LDA predicts that B1 ThSb (001) (18.9 Å slab) has an electronic density of states near the Fermi level (within about 0.2 eV) of 0.823 states/eV per atom. BLYP predicts that MnCoPdNi [Pmm2] has an electronic density of states near the Fermi level (within about 0.2 eV) of 0.801 states/eV per atom, an average Fermi velocity of 2.801 10⁵ m/s, a spin polarisation near the Fermi level of -48.82 % and a maximum local spin moment of 3.316 μ_B. PBEsol predicts that a (100) surface slab of MgPb (film thickness ~11 Å, plane indexed on the ordered lattice, In replacing the outermost Mg atoms) has an electronic density of states near the Fermi level (within about 0.2 eV) of 0.427 states/eV per atom. RPBE predicts that CoNiGeSi (010) [Pmc2_1] (11.6 Å slab) has an electronic density of states near the Fermi level (within about 0.2 eV) of 0.359 states/eV per atom.